DFT results

At the PBEsol level, WC-type niobium mononitride (space group P$\bar{6}$m2) ([0001]–[1$\bar{1}$00] shear strain: +2.25%) shows a density of states within about 0.2 eV of the Fermi energy of 0.121 states/eV per atom, a strain energy of 3.978 meV atom⁻¹ and a shear component of the stress tensor of 5.336 GPa.
At the PBE+D3(BJ) level, an isolated sheet of gallium(III) antimonide (remark: doubtful) shows a density of states within about 0.2 eV of the Fermi energy of 0.187 states/eV per atom.
At the LDA level, ReMoSe4 (space group P-6m2) shows a density of states within about 0.2 eV of the Fermi energy of 0.560 states/eV per atom.
At the PBE level, face-centered cubic metallic rhodium shows a density of states within about 0.2 eV of the Fermi energy of 1.372 states/eV per atom and a mean Fermi speed of 5.849 10⁵ m/s.
According to GFN1-xTB (tight binding), NbPtSe$_{4}$ (space group P2/m) (external pressure of 4 GPa) has a density of states within about 0.2 eV of the Fermi energy of 1.055 states/eV per atom.
At the r2SCAN+D3(BJ) level, zinc diselenide (space group P6$_{3}$/mmc) (remark: doubtful) shows a density of states within about 0.2 eV of the Fermi energy of 0.721 states/eV per atom.
At the PBE level, inverse perovskite Sc$_{3}$InC (remark: doubtful) shows a density of states within about 0.2 eV of the Fermi energy of 0.147 states/eV per atom.
According to LDA+U, La$_{2}$TiNiO$_{6}$ (space group P4/mmm) has a density of states within about 0.2 eV of the Fermi energy of 0.050 states/eV per atom and a spin polarisation in the vicinity of the Fermi level of 39.93 %.